Relaxed structures from a DFT study of these cases:
- an O vacancy with 2 La in place of 2 Hf beside it near the interface of amorphous HfO2 on monolayer WS2
- an O vacancy near the interface of amorphous HfO2 on monolayer WS2

They can include metastable forms and reference structures, such as a clean host or a free molecule. Learned potentials proposed many of the starting structures, and made any amorphous part.

A periodic cell (H8Hf44La2O95S32W16), relaxed in r2SCAN+rVV10:
197
Lattice="12.6808 0 0 0 10.9819 0 0 0 19.6542" pbc="T T T"
S 7.698 1.517 1.446
S 4.512 1.534 1.512
S 10.922 1.533 1.497
S 6.106 4.268 1.495
S 9.308 4.26 1.483
S 12.498 4.272 1.521
S 1.385 7.025 1.539
S 4.516 7.028 1.544
S 7.701 7.009 1.478
S 10.908 7.004 1.484
S 2.96 9.771 1.535
S 6.111 9.756 1.508
S 9.324 9.767 1.477
S 12.503 9.781 1.509
S 1.378 1.532 1.555
S 2.947 4.285 1.558
W 6.121 0.607 3.044
W 9.301 0.619 3.012
W 7.709 3.349 3.026
W 9.298 6.102 3.035
W 7.717 8.844 3.037
W 10.912 8.841 3.041
W 2.96 0.612 3.107
W 12.469 0.61 3.105
W 1.377 3.36 3.12
W 4.545 3.36 3.088
W 10.884 3.363 3.058
W 2.96 6.11 3.123
W 6.129 6.102 3.065
W 12.474 6.103 3.086
W 1.377 8.853 3.101
W 4.546 8.85 3.098
S 4.563 1.528 4.645
S 7.712 1.506 4.554
S 10.837 1.546 4.619
S 6.154 4.268 4.621
S 9.281 4.277 4.603
S 7.726 7.025 4.606
S 10.861 7.016 4.612
S 6.155 9.768 4.633
S 9.319 9.757 4.563
S 12.461 9.753 4.645
S 1.369 1.524 4.691
S 2.977 4.273 4.684
S 12.445 4.274 4.654
S 1.365 7.023 4.675
S 4.573 7.018 4.662
S 2.966 9.759 4.671
H 8.238 3.284 6.846
H 8.569 9.786 6.765
O 11.483 0.282 7.226
O 7.885 2.438 7.154
H 6.06 5.452 7.183
O 6.731 6.136 7.337
H 11.093 7.944 7.375
O 12.061 7.997 7.409
O 8.382 10.526 7.359
O 3.462 6.558 7.486
Hf 9.739 1.137 7.614
O 5.004 3.919 7.714
O 1.261 4.775 7.675
O 5.294 1.099 7.839
O 1.638 9.601 7.925
O 4.344 9.638 7.914
La 2.948 0.657 8.124
O 10.152 2.931 8.144
Hf 3.276 4.724 8.271
Hf 0.057 6.266 8.348
Hf 6.332 2.692 8.527
La 12.58 2.939 8.517
O 11.273 5.009 8.511
Hf 12.469 9.946 8.533
Hf 6.123 10.319 8.463
Hf 3.31 8.073 8.686
O 7.413 8.712 8.668
Hf 7.107 6.721 9.164
O 7.48 0.734 9.31
O 0.595 0.812 9.26
O 2.796 2.93 9.298
O 1.532 7.206 9.261
O 7.467 4.362 9.413
O 9.136 6.364 9.368
O 10.604 8.872 9.425
O 10.212 0.538 9.451
O 5.148 7.416 9.513
Hf 9.606 4.331 9.621
Hf 8.899 9.854 9.61
O 3.548 5.315 10.176
O 3.001 0.044 10.274
O 12.149 6.518 10.349
O 0.761 3.949 10.415
O 0.418 9.535 10.444
O 5.68 10.38 10.425
O 5.859 2.522 10.496
O 11.162 3.104 10.602
O 3.142 8.164 10.866
O 8.594 2.752 10.99
Hf 10.199 7.268 10.963
O 8.459 8.426 11.001
O 6.618 6.084 11.126
Hf 1.128 0.362 11.223
Hf 0.929 7.749 11.204
Hf 10.178 1.506 11.321
Hf 2.552 3.817 11.262
Hf 6.785 0.909 11.395
O 10.214 5.272 11.412
Hf 4.662 6.62 11.38
O 8.694 10.886 11.396
Hf 6.886 4.059 11.552
Hf 4.021 9.992 11.679
Hf 12.146 4.694 11.792
O 1.445 5.574 12.005
O 11.956 0.661 12.166
O 1.817 2.066 12.172
O 11.626 8.11 12.158
O 4.969 4.443 12.286
O 5.311 8.45 12.409
O 2.158 10.188 12.539
O 4.842 0.562 12.663
Hf 8.262 9.237 12.866
O 6.862 2.369 13
O 8.175 4.626 13.096
O 9.288 7.314 13.087
O 1.465 7.859 13.106
O 7.127 10.792 13.248
O 9.788 1.656 13.304
O 3.752 6.527 13.312
O 12.317 3.487 13.391
O 2.725 3.997 13.544
O 9.987 9.774 13.54
O 12.143 6.051 13.697
Hf 1.782 6.032 14.04
Hf 11.188 0.327 14.14
Hf 11.064 7.885 14.095
Hf 1.359 2.528 14.173
Hf 8.511 2.956 14.287
O 6.015 5.964 14.314
Hf 5.08 7.796 14.327
Hf 5.86 0.843 14.411
Hf 4.598 4.475 14.362
Hf 1.616 9.403 14.416
Hf 8.058 6.22 14.455
O 7.221 8.287 14.481
O 12.259 9.559 14.574
O 1.762 0.493 14.71
O 3.562 9.059 14.867
O 4.724 2.467 15.036
Hf 11.546 4.706 15.244
O 9.995 6.1 15.221
O 0.923 4.487 15.348
O 12.46 1.689 15.373
O 1.365 7.479 15.44
O 7.463 1.72 15.51
O 10.175 3.188 15.489
O 7.829 4.458 15.564
O 3.339 5.611 15.565
O 5.683 10.247 15.641
O 10.18 0.483 15.826
O 9.943 8.651 15.912
O 2.285 2.554 16.126
O 5.23 7.755 16.391
O 11.995 6.47 16.485
O 7.845 6.878 16.545
O 5.303 4.401 16.642
Hf 7.071 8.835 16.623
O 1.649 9.617 16.697
Hf 1.304 0.667 16.752
Hf 3.886 9.451 16.878
Hf 11.225 2.016 17.061
Hf 4.256 2.448 17.061
O 11.824 4.011 17.212
Hf 10.174 7.056 17.156
O 8.071 10.472 17.175
O 3.358 0.488 17.31
Hf 1.239 3.932 17.317
Hf 0.835 7.666 17.305
O 12.072 0.072 17.447
Hf 7.193 5.003 17.362
Hf 10.262 10.127 17.374
Hf 7.744 1.505 17.48
Hf 3.796 5.907 17.476
O 3.066 7.844 17.846
O 5.806 1.513 17.899
O 1.626 5.854 17.931
O 0.574 2.158 18.043
O 11.614 8.412 17.983
O 3.256 3.917 18.102
O 9.738 1.216 18.214
O 7.83 3.371 18.182
O 5.641 9.431 18.163
O 9.178 5.603 18.278
O 8.961 8.471 18.299
H 5.823 10.331 18.482
H 9.563 4.792 18.63
O 5.663 6.048 18.551
H 5.818 6.899 18.978
H 8.836 8.273 19.231

A periodic cell (H8Hf44La2O95S32W16, charge +2), relaxed in HSE06+D3(BJ):
197
Lattice="12.6808 0 0 0 10.9819 0 0 0 19.6542" pbc="T T T"
S 4.422 1.413 1.545
S 7.582 1.406 1.507
S 10.793 1.407 1.537
S 6.001 4.146 1.533
S 9.199 4.138 1.524
S 12.376 4.139 1.534
S 1.278 6.892 1.533
S 7.593 6.894 1.514
S 10.787 6.885 1.506
S 2.861 9.649 1.532
S 6.01 9.649 1.543
S 9.194 9.643 1.527
S 12.382 9.655 1.511
S 1.267 1.409 1.554
S 2.842 4.149 1.57
S 4.415 6.904 1.56
W 9.173 0.492 3.047
W 2.847 0.488 3.095
W 6.015 0.492 3.089
W 12.368 0.478 3.095
W 1.262 3.234 3.115
W 4.433 3.238 3.105
W 7.601 3.236 3.063
W 10.78 3.242 3.085
W 2.848 5.982 3.11
W 6.021 5.981 3.083
W 9.186 5.981 3.054
W 12.367 5.977 3.072
W 1.272 8.726 3.074
W 4.438 8.732 3.097
W 7.6 8.72 3.067
W 10.799 8.721 3.051
S 4.428 1.402 4.646
S 7.606 1.414 4.615
S 10.732 1.387 4.595
S 6.035 4.154 4.633
S 9.182 4.16 4.617
S 12.351 4.166 4.642
S 1.258 6.901 4.639
S 4.448 6.899 4.646
S 7.615 6.899 4.614
S 10.764 6.89 4.598
S 2.849 9.633 4.637
S 6.035 9.641 4.643
S 9.202 9.627 4.582
S 12.374 9.624 4.608
S 1.264 1.396 4.664
S 2.853 4.152 4.67
H 11.284 8.1 6.764
H 8.678 10.045 6.792
O 11.67 2.445 7.118
H 8.833 3.546 7.085
O 11.443 10.577 7.235
H 6.133 5.588 7.282
O 12.089 7.926 7.256
Hf 10.32 1.153 7.382
O 8.564 10.782 7.403
O 6.783 6.28 7.452
O 3.443 6.609 7.674
O 1.907 9.736 7.748
O 5.494 1.268 7.778
O 8.721 2.942 7.834
O 5.111 3.981 7.9
O 4.468 9.784 7.935
La 3.105 0.761 8.034
O 1.333 4.922 8
Hf 12.587 6.265 8.328
O 11.163 4.869 8.426
Hf 3.404 4.801 8.462
Hf 0.053 9.704 8.47
Hf 6.243 10.469 8.462
Hf 6.578 2.792 8.61
Hf 3.257 8.283 8.61
O 7.545 8.892 8.663
La 0.204 3.025 8.819
O 1.219 7.681 9.044
O 0.712 0.766 9.143
Hf 7.122 6.905 9.253
O 10.316 0.85 9.368
O 7.487 0.918 9.371
O 2.815 2.972 9.449
O 9.168 6.465 9.399
O 5.186 7.6 9.51
O 10.69 8.915 9.526
Hf 9.088 10.051 9.524
O 7.442 4.584 9.57
Hf 9.584 4.483 9.669
O 3.068 0.153 10.229
O 12.175 6.446 10.318
O 3.724 5.248 10.392
O 5.732 10.489 10.426
O 5.858 2.649 10.5
O 0.399 9.651 10.498
O 11.349 3.282 10.638
O 3.066 8.24 10.716
O 8.705 2.936 10.945
Hf 10.188 7.399 10.958
O 8.497 8.581 10.963
Hf 1.18 0.417 11.148
Hf 0.875 7.853 11.146
O 1.345 4.473 11.167
Hf 10.269 1.645 11.305
O 6.519 6.205 11.254
Hf 4.605 6.884 11.318
O 8.82 0.051 11.351
Hf 6.852 0.991 11.375
O 10.186 5.374 11.444
Hf 3.315 3.459 11.457
Hf 6.947 4.176 11.626
Hf 4.075 10.187 11.676
O 1.382 5.711 11.888
Hf 12.071 4.841 11.97
O 12.032 0.802 12.126
O 11.687 8.093 12.139
O 1.962 2.07 12.168
O 5.19 8.594 12.421
O 5.041 4.12 12.462
O 2.19 10.219 12.48
O 4.837 0.799 12.608
Hf 8.323 9.322 12.836
O 7.034 2.381 12.976
O 1.549 7.825 13.025
O 8.237 4.697 13.131
O 9.315 7.41 13.074
O 7.068 10.792 13.13
O 9.873 1.763 13.284
O 3.826 6.501 13.276
O 12.338 3.537 13.427
O 2.766 4.067 13.525
O 10.05 9.847 13.5
O 12.158 6.089 13.719
Hf 11.254 0.407 14.105
Hf 1.866 6.081 14.085
Hf 11.075 7.964 14.104
Hf 1.393 2.573 14.159
Hf 8.586 3.023 14.32
O 6.057 6.001 14.32
Hf 5.116 7.836 14.318
Hf 5.938 0.926 14.386
O 7.237 8.34 14.43
Hf 1.656 9.433 14.355
Hf 4.657 4.535 14.488
Hf 8.099 6.301 14.479
O 12.313 9.613 14.482
O 1.784 0.519 14.667
O 3.578 9.064 14.852
O 4.785 2.492 15.067
O 10.045 6.181 15.22
O 0.971 4.54 15.347
Hf 11.589 4.771 15.324
O 12.513 1.74 15.356
O 1.332 7.519 15.398
O 7.515 1.771 15.5
O 10.229 3.251 15.524
O 7.869 4.532 15.573
O 3.362 5.719 15.579
O 5.711 10.312 15.569
O 10.25 0.536 15.783
O 10.048 8.695 15.88
O 2.328 2.591 16.085
O 5.256 7.829 16.367
O 7.882 6.967 16.54
O 5.317 4.475 16.614
O 12.027 6.47 16.558
Hf 7.067 8.917 16.609
O 1.681 9.643 16.646
Hf 1.341 0.693 16.715
Hf 3.898 9.48 16.857
Hf 11.286 2.047 17.062
Hf 4.286 2.438 17.078
O 8.12 10.523 17.095
O 11.894 4.026 17.237
Hf 10.217 7.126 17.181
O 3.381 0.521 17.289
Hf 1.297 3.95 17.321
Hf 0.872 7.702 17.305
Hf 10.31 10.186 17.337
O 12.118 0.113 17.414
Hf 7.242 5.064 17.377
Hf 7.787 1.546 17.485
Hf 3.818 5.943 17.518
O 3.081 7.883 17.827
O 5.848 1.526 17.892
O 1.68 5.883 17.92
O 0.641 2.17 18.015
O 11.677 8.463 17.963
O 3.298 3.936 18.085
O 5.656 9.55 18.112
O 9.778 1.238 18.178
O 7.844 3.412 18.159
O 9.201 5.649 18.26
O 9.045 8.563 18.285
H 5.798 10.465 18.399
O 5.691 6.054 18.548
H 9.578 4.879 18.692
H 5.859 6.76 19.176
H 8.964 8.508 19.239

A periodic cell (H8Hf44La2O95S32W16), relaxed in HSE06+D3(BJ):
197
Lattice="12.6808 0 0 0 10.9819 0 0 0 19.6542" pbc="T T T"
S 4.311 1.499 1.512
S 7.505 1.487 1.472
S 10.711 1.502 1.54
S 5.913 4.231 1.502
S 9.113 4.23 1.513
S 12.285 4.237 1.546
S 1.177 6.988 1.547
S 4.319 6.986 1.532
S 7.513 6.979 1.491
S 10.708 6.973 1.513
S 2.75 9.736 1.532
S 5.91 9.723 1.508
S 9.117 9.739 1.512
S 12.291 9.753 1.529
S 1.163 1.497 1.564
S 2.739 4.243 1.555
W 5.917 0.573 3.037
W 9.089 0.587 3.038
W 7.507 3.317 3.036
W 9.098 6.072 3.048
W 7.507 8.809 3.036
W 2.755 0.578 3.092
W 12.267 0.575 3.117
W 1.175 3.324 3.117
W 4.343 3.325 3.073
W 10.681 3.333 3.083
W 2.761 6.072 3.103
W 5.93 6.068 3.052
W 12.274 6.07 3.093
W 1.175 8.819 3.093
W 4.343 8.815 3.076
W 10.708 8.808 3.055
S 4.355 1.493 4.618
S 7.487 1.477 4.558
S 10.635 1.504 4.628
S 5.944 4.239 4.6
S 9.074 4.25 4.604
S 4.37 6.986 4.626
S 7.515 6.994 4.59
S 10.665 6.985 4.615
S 2.769 9.724 4.639
S 5.942 9.733 4.607
S 9.102 9.714 4.558
S 12.265 9.716 4.636
S 1.179 1.489 4.672
S 2.781 4.239 4.653
S 12.256 4.242 4.651
S 1.177 6.989 4.65
H 8.31 3.246 6.83
H 8.736 9.793 6.781
O 7.976 2.401 7.148
O 11.63 0.342 7.226
H 6.131 5.437 7.197
O 6.788 6.132 7.334
H 11.145 7.965 7.438
O 12.109 8.008 7.409
O 8.573 10.517 7.394
O 3.505 6.546 7.501
Hf 9.875 1.162 7.567
O 5.07 3.905 7.736
O 1.322 4.777 7.696
O 5.343 1.092 7.845
O 1.699 9.63 7.922
O 4.375 9.644 7.92
O 10.243 2.953 8.13
La 3.002 0.662 8.161
Hf 3.344 4.715 8.288
Hf 0.125 6.281 8.343
Hf 6.412 2.673 8.524
O 11.345 5.029 8.509
Hf 12.548 9.966 8.535
Hf 6.144 10.309 8.498
La 12.653 2.964 8.551
Hf 3.369 8.067 8.689
O 7.463 8.737 8.662
Hf 7.171 6.731 9.151
O 7.496 0.713 9.322
O 0.669 0.83 9.277
O 2.841 2.941 9.308
O 1.582 7.24 9.261
O 10.265 0.568 9.431
O 7.538 4.362 9.393
O 9.192 6.379 9.357
O 10.668 8.893 9.415
O 5.206 7.418 9.508
Hf 9.676 4.347 9.61
Hf 8.966 9.887 9.59
O 3.603 5.315 10.191
O 3.056 0.056 10.299
O 12.219 6.533 10.342
O 0.817 3.952 10.445
O 0.481 9.553 10.449
O 5.708 10.369 10.444
O 5.938 2.531 10.493
O 11.222 3.128 10.6
Hf 10.267 7.29 10.939
O 3.207 8.17 10.863
O 8.673 2.793 10.976
O 8.538 8.452 10.99
O 6.677 6.084 11.1
Hf 1.183 0.376 11.235
Hf 0.987 7.763 11.208
Hf 10.229 1.529 11.309
Hf 2.599 3.831 11.281
Hf 6.82 0.9 11.399
O 10.278 5.299 11.397
Hf 4.729 6.624 11.378
O 8.747 10.911 11.386
Hf 6.961 4.064 11.543
Hf 4.062 9.992 11.701
Hf 12.2 4.717 11.801
O 1.496 5.589 12.013
O 11.689 8.111 12.149
O 12.006 0.685 12.156
O 1.879 2.076 12.185
O 5.054 4.456 12.295
O 5.354 8.444 12.412
O 2.206 10.196 12.548
O 4.909 0.57 12.66
Hf 8.331 9.25 12.854
O 6.941 2.367 12.989
O 8.229 4.64 13.104
O 9.345 7.336 13.087
O 1.539 7.866 13.107
O 7.18 10.788 13.239
O 9.852 1.679 13.292
O 3.821 6.517 13.313
O 12.385 3.512 13.395
O 2.787 4.011 13.539
O 10.049 9.789 13.531
O 12.204 6.069 13.71
Hf 1.84 6.045 14.041
Hf 11.246 0.344 14.123
Hf 11.12 7.907 14.081
Hf 1.418 2.542 14.177
Hf 8.58 2.974 14.285
O 6.082 5.98 14.325
Hf 5.138 7.799 14.325
Hf 5.932 0.864 14.401
Hf 4.659 4.5 14.356
Hf 1.671 9.41 14.422
Hf 8.126 6.238 14.463
O 7.28 8.298 14.473
O 12.32 9.581 14.539
O 1.818 0.499 14.714
O 3.622 9.062 14.86
O 4.796 2.485 15.033
O 10.068 6.132 15.225
O 0.989 4.494 15.349
Hf 11.614 4.726 15.254
O 12.523 1.699 15.362
O 1.391 7.491 15.435
O 7.532 1.736 15.503
O 10.244 3.209 15.476
O 7.903 4.483 15.568
O 3.4 5.631 15.565
O 5.742 10.265 15.626
O 10.251 0.495 15.814
O 10.052 8.66 15.911
O 2.349 2.56 16.122
O 5.288 7.782 16.388
O 12.062 6.436 16.54
O 5.362 4.419 16.642
O 7.907 6.912 16.555
Hf 7.109 8.864 16.607
Hf 1.373 0.675 16.747
O 1.715 9.623 16.691
Hf 3.94 9.455 16.871
Hf 11.295 2.018 17.047
Hf 4.321 2.454 17.054
O 11.895 3.995 17.208
Hf 10.253 7.073 17.168
O 8.139 10.474 17.165
O 3.419 0.496 17.303
Hf 1.303 3.933 17.316
Hf 0.903 7.661 17.312
O 12.137 0.086 17.442
Hf 7.257 5.02 17.362
Hf 10.336 10.139 17.358
Hf 7.809 1.512 17.472
Hf 3.854 5.904 17.48
O 3.122 7.847 17.836
O 5.87 1.516 17.886
O 1.704 5.85 17.939
O 0.648 2.159 18.036
O 11.709 8.417 17.982
O 3.32 3.917 18.096
O 5.694 9.479 18.146
O 9.799 1.226 18.195
O 7.877 3.378 18.17
O 9.239 5.61 18.275
O 9.09 8.499 18.318
H 5.858 10.39 18.427
H 9.619 4.801 18.624
O 5.716 6.046 18.556
H 5.881 6.867 19.024
H 9.01 8.374 19.263

A periodic cell (H8Hf44La2O95S32W16), relaxed in HSE06+D3(BJ):
197
Lattice="12.6808 0 0 0 10.9819 0 0 0 19.6542" pbc="T T T"
S 11.347 1.426 1.426
S 11.345 6.904 1.438
S 0.271 9.653 1.429
S 1.87 1.441 1.472
S 5.01 1.448 1.526
S 8.143 1.437 1.494
S 0.274 4.17 1.457
S 3.442 4.196 1.534
S 6.569 4.192 1.526
S 9.745 4.16 1.461
S 1.857 6.919 1.486
S 8.132 6.921 1.499
S 3.442 9.673 1.501
S 6.573 9.685 1.528
S 9.755 9.675 1.467
S 4.993 6.953 1.575
W 0.256 0.505 2.975
W 9.77 0.522 2.998
W 1.84 3.265 3.04
W 8.175 3.269 3.04
W 11.351 3.253 2.991
W 0.251 6.003 3.005
W 9.753 6.002 2.997
W 11.359 8.744 2.983
W 1.833 8.754 3.024
W 8.173 8.754 3.04
W 3.422 0.518 3.051
W 6.589 0.524 3.08
W 5.004 3.272 3.087
W 3.409 6.019 3.087
W 6.584 6.015 3.088
W 5 8.77 3.093
S 11.373 1.419 4.508
S 11.334 6.908 4.524
S 0.24 9.672 4.539
S 9.787 9.66 4.54
S 1.806 1.421 4.573
S 4.992 1.434 4.62
S 8.216 1.441 4.592
S 0.232 4.174 4.563
S 3.4 4.184 4.628
S 6.607 4.176 4.627
S 9.784 4.183 4.559
S 1.793 6.935 4.592
S 4.997 6.932 4.647
S 8.205 6.924 4.596
S 3.389 9.672 4.607
S 6.605 9.67 4.625
H 11.185 8.319 6.725
H 8.412 9.793 6.783
O 10.93 2.52 7.027
O 11.247 10.618 7.142
H 8.683 3.428 7.184
O 11.976 8.054 7.194
H 6.132 5.479 7.275
O 6.795 6.162 7.445
O 3.16 6.633 7.426
O 8.291 10.535 7.384
Hf 9.923 1.003 7.495
O 1.782 9.778 7.581
O 5.381 1.208 7.78
O 2.353 3.052 7.758
La 2.969 0.823 7.89
O 8.41 2.836 7.895
O 4.346 9.685 7.921
O 5.02 4.046 7.97
Hf 3.162 4.812 8.237
O 0.995 5.282 8.213
La 12.672 3.137 8.325
Hf 12.646 9.864 8.386
O 10.901 5.001 8.531
Hf 12.231 6.497 8.533
Hf 3.029 8.266 8.467
Hf 6.107 10.394 8.488
Hf 6.371 2.765 8.641
O 7.321 8.736 8.823
O 0.586 0.9 8.902
O 0.924 7.971 9.104
Hf 6.892 6.732 9.312
O 10.146 0.565 9.416
O 7.377 0.759 9.399
O 4.894 7.36 9.383
O 10.53 8.607 9.549
Hf 8.939 9.774 9.628
O 7.233 4.506 9.675
O 8.908 6.355 9.678
Hf 9.394 4.373 9.796
O 2.875 0.456 10.235
O 3.355 5.089 10.249
O 11.049 3.09 10.415
O 0.129 10 10.431
O 5.503 10.452 10.427
O 5.733 2.518 10.522
O 12.168 6.48 10.583
O 2.881 8.339 10.596
O 0.929 3.189 10.664
Hf 0.975 0.833 11.009
O 8.475 2.78 11.004
O 8.398 8.444 11.108
Hf 4.262 6.833 11.226
Hf 10.099 7.204 11.159
Hf 0.65 8.242 11.197
Hf 10.066 1.524 11.283
O 6.155 6.124 11.275
Hf 6.702 0.891 11.387
O 8.66 10.88 11.393
O 10.22 5.174 11.51
Hf 3.77 10.216 11.595
Hf 6.609 4.083 11.672
Hf 12.183 4.475 11.709
Hf 2.687 3.787 11.781
O 1.36 5.266 12.106
O 11.867 0.886 12.184
O 11.51 8.271 12.228
O 4.852 8.535 12.365
O 1.821 10.217 12.351
O 1.987 1.978 12.505
O 4.717 4.057 12.488
O 4.655 0.605 12.694
Hf 8.206 9.282 12.915
O 6.773 2.334 13.014
O 1.44 7.818 12.975
O 8.006 4.657 13.094
O 3.621 6.397 13.235
O 9.238 7.331 13.169
O 6.948 10.755 13.189
O 9.643 1.673 13.28
O 12.219 3.491 13.437
O 9.896 9.82 13.623
O 2.591 4.011 13.841
O 12.059 6.103 13.759
Hf 11.065 0.401 14.131
Hf 1.609 6.045 14.065
Hf 4.877 7.753 14.245
Hf 11.01 7.923 14.197
Hf 1.245 2.474 14.32
Hf 8.395 2.968 14.284
O 5.872 5.949 14.329
Hf 1.497 9.439 14.309
Hf 5.73 0.871 14.396
O 7.036 8.272 14.402
Hf 7.923 6.24 14.478
Hf 4.482 4.485 14.552
O 12.173 9.633 14.562
O 1.678 0.452 14.801
O 3.398 9.043 14.854
O 4.586 2.423 15.146
Hf 11.422 4.721 15.251
O 9.847 6.08 15.271
O 12.341 1.649 15.428
O 0.78 4.502 15.448
O 1.13 7.558 15.363
O 7.352 1.722 15.501
O 10.061 3.182 15.466
O 7.671 4.47 15.56
O 3.214 5.765 15.597
O 5.535 10.302 15.644
O 10.075 0.491 15.841
O 9.877 8.635 15.927
O 2.115 2.517 16.238
O 5.075 7.809 16.319
O 11.854 6.471 16.497
O 7.692 6.914 16.541
Hf 6.863 8.859 16.577
O 5.129 4.41 16.659
O 1.524 9.592 16.746
Hf 1.15 0.618 16.829
Hf 3.724 9.429 16.869
Hf 11.08 2.005 17.093
Hf 4.093 2.382 17.141
O 7.937 10.444 17.144
O 11.649 4.003 17.241
Hf 10.048 7.051 17.191
Hf 0.694 7.675 17.288
O 3.207 0.464 17.395
Hf 1.054 3.921 17.4
Hf 7.065 5.006 17.366
Hf 10.127 10.123 17.388
O 11.923 0.055 17.503
Hf 7.609 1.48 17.47
Hf 3.622 5.891 17.527
O 5.685 1.5 17.937
O 1.466 5.86 17.95
O 2.934 7.824 17.852
O 11.518 8.394 17.995
O 0.385 2.136 18.096
O 7.699 3.357 18.136
O 3.093 3.913 18.128
O 9.585 1.191 18.221
O 5.487 9.414 18.157
O 9.007 5.604 18.292
O 8.9 8.488 18.337
O 5.526 6.037 18.52
H 5.662 10.301 18.496
H 9.39 4.804 18.662
H 5.679 6.832 19.035
H 8.801 8.315 19.274

A periodic cell (H8Hf44La2O95S32W16, charge +1, net moment 1 μB), relaxed in HSE06+D3(BJ):
197
Lattice="12.6808 0 0 0 10.9819 0 0 0 19.6542" pbc="T T T"
S 4.452 1.386 1.54
S 7.612 1.38 1.498
S 10.827 1.38 1.525
S 6.032 4.122 1.526
S 9.232 4.112 1.513
S 12.411 4.114 1.528
S 1.311 6.867 1.532
S 7.624 6.867 1.506
S 10.821 6.858 1.499
S 2.893 9.623 1.531
S 6.04 9.621 1.539
S 9.228 9.615 1.518
S 12.417 9.627 1.505
S 1.3 1.383 1.55
S 2.875 4.125 1.567
S 4.446 6.879 1.558
W 9.206 0.466 3.036
W 9.219 5.954 3.046
W 10.832 8.694 3.044
W 2.879 0.462 3.093
W 6.047 0.466 3.082
W 12.399 0.451 3.088
W 1.294 3.209 3.111
W 4.466 3.212 3.099
W 7.633 3.21 3.053
W 10.812 3.213 3.075
W 2.881 5.957 3.109
W 6.053 5.955 3.077
W 12.399 5.95 3.068
W 1.304 8.7 3.073
W 4.47 8.706 3.095
W 7.633 8.693 3.061
S 4.463 1.377 4.641
S 7.64 1.388 4.605
S 10.764 1.36 4.586
S 6.069 4.127 4.627
S 9.216 4.133 4.607
S 12.379 4.137 4.636
S 1.288 6.875 4.637
S 4.483 6.872 4.643
S 7.649 6.872 4.608
S 10.795 6.864 4.592
S 2.881 9.607 4.637
S 6.069 9.615 4.638
S 9.236 9.601 4.573
S 12.403 9.598 4.606
S 1.292 1.37 4.659
S 2.886 4.126 4.667
H 11.273 8.087 6.815
H 8.686 9.989 6.79
O 11.617 2.444 7.096
H 8.832 3.507 7.082
O 11.465 10.561 7.231
H 6.16 5.535 7.304
O 12.099 7.904 7.264
Hf 10.311 1.119 7.392
O 6.789 6.256 7.443
O 8.57 10.738 7.385
O 3.454 6.609 7.603
O 5.498 1.239 7.769
O 8.695 2.876 7.803
O 1.901 9.705 7.761
O 5.142 3.978 7.871
O 1.333 4.897 7.927
O 4.463 9.753 7.934
La 3.102 0.737 8.057
Hf 12.598 6.245 8.336
Hf 3.401 4.794 8.375
O 11.159 4.863 8.433
Hf 0.053 9.69 8.498
Hf 6.238 10.439 8.464
Hf 6.587 2.763 8.597
Hf 3.263 8.246 8.615
O 7.537 8.861 8.654
La 0.201 3.008 8.806
O 1.25 7.636 9.058
O 0.704 0.745 9.156
Hf 7.122 6.877 9.252
O 10.311 0.81 9.369
O 7.497 0.866 9.363
O 2.866 2.938 9.373
O 9.162 6.449 9.413
O 5.173 7.564 9.51
O 10.692 8.906 9.522
Hf 9.075 10.021 9.528
O 7.447 4.558 9.563
Hf 9.595 4.467 9.707
O 3.057 0.12 10.232
O 3.598 5.312 10.29
O 12.148 6.474 10.3
O 5.733 10.462 10.426
O 5.902 2.609 10.48
O 0.416 9.623 10.52
O 11.276 3.249 10.597
O 3.078 8.23 10.742
O 1.112 4.119 10.907
O 8.672 2.896 10.958
Hf 10.202 7.378 10.964
O 8.495 8.559 10.963
Hf 1.175 0.392 11.17
O 6.511 6.183 11.232
Hf 0.897 7.798 11.174
O 8.809 0.021 11.349
Hf 10.249 1.625 11.298
Hf 4.589 6.821 11.321
Hf 6.847 0.968 11.379
Hf 3.069 3.563 11.385
O 10.216 5.361 11.448
Hf 6.891 4.149 11.605
Hf 4.062 10.134 11.668
Hf 12.148 4.808 11.935
O 1.331 5.815 11.985
O 12.022 0.795 12.136
O 1.985 2.023 12.217
O 11.689 8.084 12.155
O 4.927 4.196 12.35
O 5.201 8.554 12.418
O 2.209 10.246 12.516
O 4.87 0.709 12.618
Hf 8.318 9.311 12.835
O 6.964 2.405 12.979
O 8.204 4.692 13.106
O 9.311 7.401 13.079
O 1.535 7.91 13.07
O 7.129 10.823 13.178
O 9.844 1.749 13.281
O 3.786 6.513 13.275
O 12.332 3.529 13.441
O 2.697 4.087 13.535
O 10.046 9.837 13.496
O 12.153 6.09 13.749
Hf 11.231 0.405 14.108
Hf 1.801 6.106 14.066
Hf 11.079 7.956 14.104
Hf 1.38 2.57 14.175
Hf 8.56 3.022 14.294
O 6.03 5.983 14.29
Hf 5.086 7.82 14.316
Hf 5.911 0.916 14.383
Hf 4.6 4.536 14.422
O 7.218 8.328 14.426
Hf 1.642 9.461 14.389
Hf 8.08 6.29 14.457
O 12.293 9.627 14.51
O 1.782 0.531 14.706
O 3.562 9.057 14.875
O 4.745 2.501 15.035
O 10.022 6.174 15.222
Hf 11.568 4.763 15.316
O 12.494 1.731 15.371
O 0.946 4.548 15.374
O 1.294 7.537 15.42
O 7.494 1.779 15.49
O 10.203 3.242 15.513
O 7.858 4.528 15.558
O 3.346 5.722 15.563
O 5.694 10.306 15.579
O 10.228 0.531 15.79
O 10.015 8.694 15.883
O 2.305 2.599 16.108
O 5.247 7.819 16.373
O 7.858 6.955 16.529
O 5.298 4.466 16.598
O 11.998 6.463 16.579
Hf 7.057 8.91 16.594
Hf 1.325 0.701 16.744
O 1.666 9.652 16.684
Hf 3.888 9.484 16.869
Hf 11.259 2.045 17.063
Hf 4.27 2.463 17.057
O 8.097 10.524 17.1
O 11.859 4.02 17.244
Hf 10.185 7.118 17.173
O 3.371 0.528 17.297
Hf 1.267 3.961 17.332
Hf 0.845 7.704 17.315
Hf 10.287 10.18 17.338
O 12.092 0.116 17.437
Hf 7.213 5.057 17.353
Hf 7.767 1.55 17.466
Hf 3.801 5.947 17.494
O 3.072 7.883 17.835
O 5.828 1.539 17.876
O 1.66 5.89 17.93
O 0.619 2.178 18.037
O 11.638 8.467 17.969
O 3.282 3.95 18.083
O 5.651 9.538 18.12
O 9.75 1.243 18.183
O 7.825 3.415 18.153
O 9.169 5.651 18.265
O 8.999 8.553 18.277
H 5.801 10.453 18.401
O 5.673 6.052 18.542
H 9.546 4.864 18.668
H 5.843 6.809 19.105
H 8.908 8.486 19.229
